DFT results

Task: estimate the r2SCAN+rVV10 result for UCuKTe3 in No. 63.
Answer: n-type DOS effective mass 3.4 m_0, conduction band effective density of states Nc at room temperature 1.6e+20 cm⁻³, ΔE to next CB (same spin) 0.12 eV, mh* 2.9 m_0, effective hole mass for density of states calculations 7.0 m_0 and hole effective density of states (Nv) at room temperature 4.6e+20 cm⁻³

Q: What does DFT-r2SCAN give for Pu3YCs2O12 in No. 12?
A: The E_hull is 78 meV atom⁻¹, the atomization energy per atom is 5.45 eV atom⁻¹, the crystallographic density Dx is 6.28 g/cm3 and the formation enthalpy with spin-orbit coupling is -2.795 eV atom⁻¹.

Q: What does DFT-r2SCAN give for Pd4MgLa2P3 in No. 115?
A: The unscreened intraband plasma energy is 2.86 eV, the minimum unscreened ħω_p over polarizations is 2.46 eV, the lowest plasmon excitation energy is 14.45 eV, the solar-weighted absorptance of an optically thick sample is 52 %, the T_lum (film thickness 10 nm) is 34 % and the spectral extent of optical hyperbolicity is 0.00 eV.

Q: What does DFT-r2SCAN give for Pd4La2As3Te in No. 115?
A: The lightness (L*) is 72, the a* is 1, the b* (CIELAB color) is -2 and the C* is 3.